First-principles data

Within HSE06, PtPdSe2 (space group R-3m, rhombohedral) is found to have a volume of 22 Å³/atom.